a 4-atom Sn cluster on α-cristobalite SiO2(101) with 2.4 OSiMe3 and 2.4 OH per nm², lowest flat-lying form by r2SCAN+rVV10 → shortest Sn-Sn distance within the cluster 2.81 Å, shortest distance to a surface H atom 3.16 Å, net Bader charge on the cluster 0.08 e, net Hirshfeld spin moment on the cluster 0.0 μB, adhesion energy against the free cluster frozen in this shape (positive if bound) 0.43 eV
4-atom tin cluster on the bare (0001) face of β-Si3N4, most stable three-dimensional or standing geometry by r2SCAN+rVV10 (remark: the surface is metastable, as it has a lower form) → shortest Sn-Sn distance within the cluster 2.92 Å, shortest distance to a surface N atom 2.14 Å, net Bader charge on the cluster 1.86 e, net Hirshfeld spin moment on the cluster 0.0 μB, adhesion energy against the free cluster frozen in this shape (positive if bound) 8.98 eV